Crystal  Space group  System  Theory  Remark  Result  experiment
GeSiO4  C2, monoclinic  keeping the SnSiO4 lattice  HSE06@PBE  -  calculated energy gap 6.0 eV  -
NbTaCs2O6  Pmm2, orthorhombic  -  PET-MAD-S 1.6+D3(BJ) (machine-learned potential)  -  volume 18 Å3/atom  -
Hg2SeS  P-4m2  -2.4% biaxial strain in the (100) plane  SevenNet-l3i5 (machine-learned potential)  without LO-TO splitting  highest phonon wavenumber at q = 0 (without LO–TO splitting) 221 cm-1  -
TaTiC2  Pmmn, orthorhombic  -  DFT (PBEsol)  -  volume 10 Å3/atom  -
Zn2MgS3  Pmn21, orthorhombic  -  LAK  -  me* 0.25 mₑ  -
Zr2HfN3  P-3m1, trigonal  -  PET-MAD-S 1.6 (machine-learned potential)  -  formation energy per atom -2.0 eV per atom  -
MoWN2  Pmm2, orthorhombic  (010) biaxial strain, ε∥ = +4.5%, ε⊥ = 0  DFT (PBEsol)  -  calculated energy gap 0.0 eV  -
wurtzite AlAs  P63mc, hexagonal  +1.2% equibiaxial strain in (10-10)  GW (G₀W₀@PBE)  -  calculated energy gap 2.2 eV  unstrained AlAs (F-43m): band gap = 2.15 eV (300 K)
AlNi6Co  P4/mmm, tetragonal  -  DFT (PBEsol)  -  net spin moment 0.6 μ_B/atom  -
1T-TaS2  -  at 8 gigapascals  DFT-LDA  -  average DOS within approximately ±0.2 eV of the Fermi level 0.394 states/eV per atom; ⟨vF⟩ 6.579 10⁵ m/s  -
Li2SrGeS4  I-42m  -1.6% biaxial strain in the (001) plane  PET-MAD-S 1.6 (machine-learned potential)  -  energy difference ΔE with respect to the unstrained lattice 2.781 meV per atom; mean in-plane normal stress in the tension-positive convention -1.331 GPa  -
Bi3SbSe3Te3  R3m  -  HSE03  -  calculated energy gap 0.4 eV  -